DFT results

Compound  Symmetry  Method  Net moment [μB/atom]
SbO2F  P21/c  r²SCAN  0.00